DFT results

formula & symmetry & functional & remark & electron effective mass [electron masses] \\
\hline
Zn6GeO8 & Fm-3m & r²SCAN & - & 0.25 \\
InAl4Sb5 & I-4 & r²SCAN & doubtful & 0.18 \\
Cs$_{2}$PbZn$_{2}$S$_{4}$ & C2/m, #12 & GGA-PBEsol & - & 0.47 \\
K$_{2}$SrOsO$_{6}$ & Fm$\bar{3}$m, #225 & MN15-L & - & 0.82 \\
Ba$_{3}$Y$_{4}$O$_{9}$ & R$\bar{3}$, #148 & r2SCAN+rVV10 & - & 0.49 \\
Li$_{5}$GaO$_{4}$ & P2/m, #10 & DFT-LDA & - & 0.54 \\
Li2MgHgF6 & R3 & GGA-PBEsol & - & 0.62 \\
NaMg$_{2}$InS$_{4}$ & I$\bar{4}$2m, #121 & GGA-PBEsol & - & 0.27 \\
BaGe$_{2}$O$_{3}$ & Imma, #74 & LAK & - & 0.42 \\
Li$_{3}$InAg$_{2}$At$_{6}$ & P31m, #157 & r²SCAN & doubtful & 0.66 \\
YAlI$_{4}$ & C2/m, #12 & r2SCAN+rVV10 & doubtful & 0.89 \\
YSO & Cmce, #64 & GGA-PBEsol & doubtful & 0.51 \\
YGaN2 & P-4m2 & MVS & - & 0.24 \\
AlAgSeS & P3m1 & GGA-PBEsol & - & 0.14 \\
CsRbCdZn$_{2}$O$_{4}$ & Cm, #8 & mTASK & - & 0.43 \\
MgHgS$_{2}$ & P$\bar{4}$m2, #115 & TASK & - & 0.26 \\